DFT results

Crystal, Symmetry, System, Functional, Remark, Result
ordered Sr₂Al₀.₅Ga₂.₅, Amm2, -, PET-OMAD-S (machine-learned potential), -, elastic Debye temperature 242.6 K
TiMnRuAl, F-43m, "(110) surface, 6.3 Å film", DFT-r2SCAN, doubtful, work function 4.7 eV
Sc3Co2Si4, C2/m, -, MACE-MPA-0 (machine-learned potential), -, lowest optical phonon at the zone centre (negative if imaginary) 121.6 cm⁻¹
intermetallic HfPdAgAl, F4̄3m, -, MS-PBEl, -, formation energy -0.6 eV/atom
cobalt aluminum fluoride (CoAlF₆), R3̄, "(101̄0) slab, film 7.2 angstroms in thickness", HSEsol, doubtful: this k-mesh is coarse for a metal, ionization potential 10.8 eV
intermetallic AgCuAl₆, Fm3̄m, "neutral aluminum vacancy defect, relative to the pure elements, supercell of 32 atoms", DFT (LDA), doubtful: it includes the strain energy of another functional's geometry, formation energy 0.5 eV
intermetallic Ta₃W₂Mo, -, "(100)-cut slab, thickness t ≈ 8 Å (ordered-cell indices), Ru substitution at the outermost W sites", DFT-PBEsol, -, work function 4.1 eV
beta-tungsten monoboride, Cmcm, "aluminum atom occupying a boron lattice site, 1 out of 14", r2SCAN+SOC, doubtful: it includes the strain energy of another functional's geometry, substitution energy 2.9 eV
intermetallic La₂CoIr₃, R3̄m, -, rMS-RPBEl, -, density of states within about 0.4 eV of the Fermi level 0.944 states/eV per atom
ordered Ga₀.₂₅Al₀.₇₅P₀.₂₅As₀.₇₅, P3m1, "neutral aluminum vacancy defect (next to 4 As), relative to the pure elements, supercell of 32 atoms", DFT (LDA), doubtful: it includes the strain energy of another functional's geometry, formation energy 4.0 eV
TiRh2Al, I4/mmm, "(100) surface, 4.1 Å film", mBEEF, -, work function 4.5 eV
AsS₂, C2, "nanosheet, layer number N = 1", r2SCAN+D3(BJ)-ATM, -, hole mass (harmonic mean over directions) 0.535 m_e
(1 1 0)-oriented intermetallic RhCo surface, I4₁/amd, film 10.2 angstroms in thickness, PBEsol+DMFT, -, largest lasting moment of a d shell in the paramagnet 1.490 μB; largest instantaneous moment of a d shell 1.878 μB; mass enhancement of the quasiparticles 2.670
strontium copper oxide (SrCu₃O₄), Cmmm, "neutral copper self-interstitial, 32-atom simulation cell", DFT-HSE06, "doubtful: the moment doesn't fit the electron count, so bands are partly filled on this k-mesh", calculated widest gap near the Fermi level 2.017 eV; calculated gap between filled and empty levels 0.000 eV; net spin moment of the cell 4.5 μB; largest spin moment on one atom 0.646 μB
iron arsenide (Fe₃As), Pm3̄m, -, PBEsol+DMFT, -, largest lasting moment of a d shell in the paramagnet 1.521 μB; largest instantaneous moment of a d shell 2.197 μB; mass enhancement of the quasiparticles 3.971
In₂Ga₄As₅Sb, Pm, "neutral arsenic-on-gallium antisite (site 2 of 4), 24-atom simulation cell", GAM, -, calculated gap between filled and empty levels 0.000 eV
vanadium zinc nitride (V₂ZnN), R3̄m, -, SG4, doubtful: it includes the strain energy of another functional's geometry, formation energy -0.7 eV/atom
perovskite InCrO₃, -, -, PBEsol+DMFT, not the ground state, largest lasting moment of a d shell in the paramagnet 2.913 μB; largest instantaneous moment of a d shell 3.050 μB
magnesium tantalum nitride (Mg₂TaN₃), C2/c, -, DFT-r2SCAN, -, lattice constant a 9.464 Å; lattice constant b 6.158 Å; lattice constant c 5.682 Å
K4Li2AlGaP4, I222, -, HSEsol, doubtful, hole mass (harmonic mean over directions) 1.540 m_e
iron cobalt germanide (Fe₂Co₅Ge), Pbam, "(1 0 0) slab, film 4.9 angstroms in thickness", DFT-PBEsol, -, mean distance to the nearest neighbour 2.328 Å; distance between the film's outermost nuclei 4.016 Å; shortest distance between two atoms 2.301 Å
intermetallic Zn₂In₃, P6₃/mmc, "mercury atom occupying an indium lattice site (10-fold site), 1 out of 18", PET-OMat-S (machine-learned potential), -, substitution energy 0.1 eV
cesium lanthanum telluride (CsLaTe₂), R3̄m, "(112̄0) slab, film 7.0 angstroms in thickness", DFT-HSE06, -, calculated smallest direct gap 1.849 eV
VSnS₂Se₂, Cm, "antimony atom occupying a selenium lattice site (next to 1 Sn and 2 V), 1 out of 12", rVV10, -, density of states within about 0.4 eV of the Fermi level 0.517 states/eV per atom; spin polarisation near the Fermi level 21.12 %; net spin moment of the cell 3.845 μB; largest spin moment on one atom 1.292 μB
(0 0 1)-oriented intermetallic Hf₂Ir surface, I4/mmm, film 5.2 angstroms in thickness, DFT-PBEsol, doubtful, work function 3.7 eV
KSrRhH6, F-43m, "neutral H vacancy, 36-atom cell", DFT-HSE06, -, calculated widest gap near the Fermi level 1.927 eV; calculated gap between filled and empty levels 1.599 eV; net spin moment of the cell 1 μB; largest spin moment on one atom 0.368 μB
Co3PdNi, Cmcm, "(001) surface, 6.0 Å film", DFT-PBEsol, -, work function 5.1 eV
YPdAs, Pnma, "(100) surface, 6.9 Å film", rev-vdW-DF2, doubtful: it includes the strain energy of another functional's geometry, surface energy 1.6 J/m2
PrAl2Si2, P-3m1, "(10-11) surface, 6.4 Å film", BEEF-vdW, -, density of states within about 0.2 eV of the Fermi level 1.263 states/eV per atom; spin polarisation near the Fermi level 77.18 %; largest spin moment on one atom 2.176 μB
Pd₂SbTe₃, P3̄, "niobium atom occupying an antimony lattice site, 1 out of 6", DFT-PBEsol, -, density of states within about 0.4 eV of the Fermi level 0.527 states/eV per atom
intermetallic Ca₂GaBi₄, I4/mmm, "neutral calcium vacancy defect, relative to the pure elements, supercell of 28 atoms", DFT-r2SCAN, -, formation energy 2.4 eV
intermetallic Y₃NbRu₄, P4/mmm, "nickel atom occupying a ruthenium lattice site (8-fold site), 1 out of 16", DFT-HSE06, doubtful: it includes the strain energy of another functional's geometry, substitution energy -0.1 eV